1. (010)-oriented FeB-type YNi surface, d$_{slab}$ = 8.1 Å: PET-OMAD-S (machine-learned potential) surface energy 1.31 J/m2
2. (100)-oriented CoGa$_3$ surface (P4$_2$/mnm, tetragonal), d$_{slab}$ = 12.5 Å: GGA-PBE surface energy 1.46 J/m2
3. (111)-oriented Co surface (Fm-3m, cubic), d$_{slab}$ = 4.0 Å: PET-OMat-S (machine-learned potential) surface energy 2.03 J/m2 [experimental value: Co (Fm-3m): mean surface energy = 2.282 J/m² (high temperature, near melting point)]
4. (110)-oriented RuRhGa$_2$ surface (Fm-3m, cubic), d$_{slab}$ = 6.3 Å: MACE-MPA-0 (machine-learned potential) surface energy 1.62 J/m2
5. (001)-oriented ReTe$_2$ surface (Pa-3, cubic), d$_{slab}$ = 9.8 Å: GGA-PBEsol surface energy 0.71 J/m2
6. (001)-oriented SrPtIn$_2$ surface (Cmcm, orthorhombic), d$_{slab}$ = 4.0 Å: MACE-MPA-0 (machine-learned potential) surface energy 0.75 J/m2
7. (100)-oriented LiCuBr$_2$ surface (Pmn2$_1$, orthorhombic), d$_{slab}$ = 4.0 Å: GGA-PBE (remark: doubtful: it includes the strain energy of another functional's geometry) surface energy 0.07 J/m2
8. (100)-oriented LiFeP surface (P4/nmm, tetragonal), d$_{slab}$ = 3.7 Å: PET-OMat-S (machine-learned potential) surface energy 1.39 J/m2